V₃S₄ (010) surface in C2/m, t_film = 4.8 Å by r2SCAN (remark: not the ground state) -> vacuum work function 5.1 eV
CoB (110) surface in I4₁/amd, t_film = 6.2 Å by LDA -> vacuum work function 5.5 eV
Ir₂Co (100) surface in C2/m, t_film = 14.0 Å by SOGGA -> vacuum work function 5.2 eV
RuPt₃ (110) surface in P4/mmm, t_film = 7.7 Å by PBEsol -> vacuum work function 5.6 eV
Ti3TaIn2 in P-3m1, (10-10) surface, 12.1 Å film by HSE06 -> vacuum work function 4.0 eV
Sr₂PdAg, (110) slab, thickness of about 13 Å, with substitution of the outermost Ag by Au by GAM -> vacuum work function 2.6 eV
K₂NbCl₂Br₄ (110) surface in C2/m, t_film = 11.7 Å by r2SCAN -> vacuum work function 4.3 eV
AuBi, (110) slab, thickness of about 10 Å, with substitution of the outermost Au by Ag by optB88-vdW -> vacuum work function 4.5 eV